{"compound": "NiCo₂Ti", "space_group": "P4/mmm, #123", "system": "neutral Co-site vacancy, 32-atom supercell", "method": "r2SCAN", "remark": "doubtful", "mean outward displacement of first-shell atoms from the defect site [Å]": -0.013, "maximum atomic displacement in the host lattice [Å]": 0.062}
{"compound": "IrV₇", "space_group": "I4/mmm, #139", "system": "Mn dopant on a vanadium site (site 2 of 3), 1 out of 28", "method": "r2SCAN", "a [Å]": 4.200, "c [Å]": 11.88, "average nearest-neighbor distance at the 8-coordinate dopant site [Å]": 2.529, "relative change in volume per atom [%]": -0.753}
{"compound": "LaYAgZn", "space_group": "P4mm", "system": "(110) surface, 5.1 Å film", "method": "PBEsol", "calculated band gap [eV]": 0.00}
{"compound": "W3MoS4Te4", "space_group": "Cm", "method": "rVV10", "formation energy from the elements [eV/atom]": -0.45}
{"compound": "AsS2", "system": "sheet", "method": "HISS", "valence band maximum below the vacuum level [eV]": 6.42}
{"compound": "RhCoAs₂", "space_group": "Pmn2₁, #31", "method": "HSE06", "calculated band gap [eV]": 0.00}
{"compound": "RuCr₃V₂Mn₂", "space_group": "Pmmm, #47", "method": "PBEsol", "remark": "doubtful", "cell volume per atom [Å³ per atom]": 11.8}
{"compound": "Sc₅GeTe₅", "space_group": "C2/m, #12", "method": "r2SCAN", "minimum distance between any two atoms [Å]": 2.710}
{"compound": "Sc₃GeS₂", "space_group": "P3̄m1, #164", "system": "Ta dopant on a Sc site (next to 6 S), 3.7% Ta doping", "method": "r2SCAN+SOC", "electronic density of states near the Fermi level (within about 0.4 eV) [states/eV per atom]": 0.383}
{"compound": "Sn3SiGe4", "space_group": "Pmm2", "system": "Sb substituting for Sn (next to 2 Ge and 2 Sn), 1 in 12", "method": "LDA", "remark": "doubtful: it includes the strain energy of another functional's geometry", "ΔE_sub [eV]": 0.46}
{"compound": "ZnAuRh₂Ba₄(112̄0)", "space_group": "P6̄m2, #187", "system": "6.8 Å slab", "method": "LDA", "remark": "doubtful", "electronic density of states near the Fermi level (within about 0.2 eV) [states/eV per atom]": 0.493}
{"compound": "ordered ZrSb₀.₅As₀.₂₅P₀.₂₅(112̄0)", "space_group": "P3̄m1, #164", "system": "3.8 Å slab", "method": "vdW-DF-C09", "remark": "doubtful: it includes the strain energy of another functional's geometry", "surface formation energy [J/m2]": 1.51}
{"compound": "PbAt2", "space_group": "P63mc", "system": "sheet, 4 layers", "method": "SCAN", "electron band mass [m_e]": 0.18}
{"compound": "Ga₄NiPd₂Ca(101̄0)", "space_group": "R3̄m, #166", "system": "3.6 Å slab", "method": "PBEsol", "electronic density of states near the Fermi level (within about 0.2 eV) [states/eV per atom]": 0.718}
{"compound": "SrNiGa3", "space_group": "I4mm", "system": "(100) surface, 10.7 Å film", "method": "r2SCAN+rVV10", "WF [eV]": 3.81}
{"compound": "h-BN", "space_group": "P63/mmc", "system": "sheet, 3 layers", "method": "rev-vdW-DF2", "cleavage energy [J/m2]": 0.38}